Simulation summary

At the r²SCAN level, the complex formed by Ga incorporated on the Si sublattice and P incorporated on the Ge sublattice in zinc-blende SiGe in F4̄3m (an ordered alloy, charge 0, C3v symmetry, local vibrational mode: the 4th highest of 4, 2-fold degenerate, in a phonon gap) (remark: its lab check passed, but had no case like this) shows a harmonic vibrational wavenumber of 251 cm⁻¹.
At the r²SCAN level, Zn-site Na at an a+c mixed threading dislocation (TMD) in zinc oxide (ZnO) in P6₃mc (b = 1/3⟨11-23⟩, line direction [0001], slip plane (11̄00), lowest-energy core found, one defect every 10.4 Å along the line) (remark: not checked against measurements) shows a charge transition level ε(0/-1) at the dislocation core, relative to the bulk VBM of 0.30 eV.
At the optB88-vdW//rev-vdW-DF2 level, Zr(C2H5)I3 adsorbed on Al-terminated D023-ZrAl3(110) (remark: the same calculation in rev-vdW-DF2 missed its lab check) shows a formation energy referenced to solid Zr and gas-phase CH₄, HI and H₂ of -5.29 eV.
At the optB86b-vdW level, a 5-layer stack of BN in Ab Bc Ab Ba Ab stacking (sites lettered from the bottom, anions in capitals) (remark: not checked against measurements; this method probably binds layers somewhat too strongly) shows an interlayer binding energy E_b per interface of 25.46 meV Å⁻².
At the harmonic transition-state theory on rev-vdW-DF2 level, Al(CH₃)₃* ⟶ Al(CH₃)₂* + CH₃* on Al/Ni-terminated NiAl(110) with an acetylacetonate areal density of 2.4 per nm² (1.64 nm² cell, acac: acetylacetonate) (remark: this method missed its lab check on clean surfaces' barriers) shows a log10(k_rev/s⁻¹) at 300 °C, per site at unit coverages of 4.7.
According to harmonic transition-state theory on r2SCAN+rVV10//rev-vdW-DF2, *CH₃OH → *CH₃O + *H on CO*-precovered Mo(110), 7.1 CO* nm⁻² (periodic surface cell of 1.12 square nanometres) (remark: the same calculation in rev-vdW-DF2 missed its lab check on clean surfaces' barriers; the barrier may be too high, as the path starts above the reactants' lowest state; any barrier to entering the layer is left out) has a log10 of the reactive sticking probability at 300 °C, assuming no blocking by the layer of 0.0.
At the HSE06 level, the complex formed by Mg incorporated on the Si sublattice and a Si-on-C antisite defect in 4H-silicon carbide in P6₃mc (on the quasi-cubic site of C and the quasi-cubic site of Si, net spin 1 μB at charge +3 and 2 μB at charge +2) (remark: it has rearranged away from the named sites; one charge is never the lowest (negative U); such energies were too low in their lab check) shows a classical (Franck-Condon) emission energy for radiative electron capture at charge +3 of 1.21 eV, a vertical optical ionization energy, electron to the conduction band, initial charge state +2 of 2.39 eV, a vertical PL energy, valence band hole captured by the defect at q = +2 of 0.75 eV and a Franck-Condon photoionization energy for hole release from charge +3 of 1.93 eV.
According to HSE06, wurtzite ZnS doped with 16.7% Cd on the cation sites (zero stress, one Zn₄₀Cd₈S₄₈ special quasirandom structure (SQS)) (remark: not checked against measurements) has an electromechanical coupling coefficient k_t² of 0.4 %.
According to RPBE//rev-vdW-DF2, the reaction SiH3Cl* → SiH2Cl* + H* on Si-terminated TaSi2(10-12) precovered with 15.7 F per nm² (1.53 nm² cell) (remark: the layer has a lower arrangement that the search missed; the surface itself rearranges; counts from the reactant's rearranged layer; the top may be too high, as its layer is in a higher form than the reactant's; the search may have missed a lower arrangement of the layer; may include a further rebuilding of the surface; the saddle is mainly another motion than the bond's breaking) has an E_a,app (from the gas-phase reactant) of 1.55 eV.
According to HSE06//r2SCAN+rVV10, HCl-exposed a-HfO₂ (initially 6.7 OH/nm²), HCl uptake 1.7 nm⁻² (in-plane supercell area: 1.20 nm2) (remark: a rebuilt layer, which a real surface needn't reach; one patch of a glass that a learned potential made) has an E_VBM − E_vac for the upper half of the slab of -7.33 eV and a LUMO energy of the top half of the slab with respect to the vacuum level of -1.80 eV.
According to HSE06 on r2SCAN geometries, a Ga atom (bonded to 5 O; 3.78 Å from the defect) at an O vacancy (charge 0; the missing O was bonded to 3 Ga; nearest metals Ga at 1.5 Å, Ga at 1.6 Å, Ga at 2.1 Å, Ga at 3.2 Å and Ga at 3.4 Å) in Ga₂O₃ in the amorphous state (remark: such values missed their lab check; a learned potential made the glass; the sign means little, as η is near 1) has a nuclear quadrupole coupling constant C_Q of ⁷¹Ga of -10.0 MHz.
According to harmonic transition-state theory on rev-vdW-DF2, the reaction SiHCl₃* → SiCl₃* + H* on Co/Si-terminated CoSi(100) precovered with 1.9 (Cp) per nm² (periodic surface cell of 1.56 square nanometres) (remark: this method missed its lab check on clean surfaces' barriers; may be too fast, as any rise to the separated fragments isn't counted) has a log10 of the forward rate coefficient in s⁻¹ at 200 °C of 8.6, a log10 of the forward rate coefficient in s⁻¹ at 300 °C of 9.3 and a log10 of the forward rate coefficient in s⁻¹ at 400 °C of 9.8.
At the r²SCAN level, an O atom (bonded to 1 Ga and 3 Zn at 1.88 to 2.10 Å) in a-GaZnO (Ga:Zn = 1:2) (quenched sample no. 7, free of defects) (remark: such values missed their lab check; a learned potential made the glass) shows an oxygen-17 quadrupolar coupling C_Q of -2.32 MHz and an asymmetry parameter of the nuclear quadrupole interaction of 0.86.
According to DD-RSH-CAM, Pt incorporated on the Si sublattice in silicon carbodiimide nitride (Si₂CN₄) in Aea2 has a nearest-neighbour Pt–N distance, charge state -1 of 2.00 angstrom, a displacement of Pt from the lattice site in charge state -1 of 0.48 angstrom, a nearest-neighbour Pt–N distance, charge state -2 of 2.07 angstrom, a displacement of Pt from the lattice site in charge state -2 of 0.59 angstrom, a nearest-neighbour Pt–N distance, charge state -3 of 2.06 angstrom and a displacement of Pt from the lattice site in charge state -3 of 0.78 angstrom.
According to LAK on r2SCAN geometries, an O atom (bonded to 2 In and 2 Zn; 3.97 Å from the defect) at an O vacancy with one H 3.8 Å away (charge -1; as H on metal; the missing O was bonded to 3 In and 1 Zn; the metals nearest to the vacant site are Zn at 1.8 Å, In at 1.8 Å, In at 2.2 Å, Zn at 2.9 Å and In at 3.2 Å) in a-InZnO (In:Zn = 2:1) (remark: such values missed their lab check; a learned potential made the glass; it may ionize in a larger cell; metals trap two of the electrons, and in HSE06 such forms are almost never as stable as charge +1; the sign means little, as η is near 1) has an oxygen-17 quadrupolar coupling C_Q of 3.09 MHz.
At the r2SCAN with HSE06 band edges + a polaron self-interaction correction level, Cd incorporated on the Sc sublattice in Al7 N8 Sc1 in Cm (atomically ordered alloy, growth limit most favourable to defect formation, cadmium and scandium chemical potentials of 0 and -3.33 eV, respectively, measured from the elements) (remark: the host itself is unstable; the chemical potentials are unsure; not checked against measurements) shows a formation energy (charge 0, Fermi level at VBM) of 3.00 eV.